Simulation summary

r2SCAN meta-GGA gives a neutral Mn vacancy (site 1 of 2) in Mn2CrGeS6 (space group R3) (30-atom cell) a mean radial displacement of the defect's first coordination shell (positive outward) of 0.060 Å and a largest displacement of a host atom of 0.434 Å.

r2SCAN+D3(BJ)-ATM+SOC predicts that the (11-20) surface of CaLa2ZrO6 (space group R-3) (11.9 Å film) has a computed VBM–CBM gap of 3.98 eV.

r2SCAN meta-GGA gives Hf6GeAs2 (space group P-62m, hexagonal) a ΔE_f of -0.79 eV atom⁻¹.

r2SCAN meta-GGA gives Mg2PdZn5 (space group I4/mmm) (remark: doubtful: the k-mesh, or the interpolation on it, may be too coarse) an a of 5.460 Å and a unit-cell parameter c of 8.171 Å.

HSE06 hybrid DFT predicts that a film with its surfaces parallel to the (100) planes of TaGeSb (thickness t ≈ 7 Å (ordered-cell indices), V substitution at the outermost Ta sites) has a computed VBM–CBM gap of 0.00 eV.

GGA-PBEsol predicts that YUBi2 (space group P4/mmm) has a net spin moment of 0.69 Bohr magnetons per atom.

HSE12s predicts that CoPd4Al5(101) surface (space group P4/mmm, tetragonal) (8.7 Å thin film) (remark: doubtful) has a work function Φ of 4.24 eV.

SevenNet-0 (machine-learned potential) predicts that La3Rh2PtSn3 (space group P-62m, hexagonal) has a volume per atom of 23.6 Å³ per atom.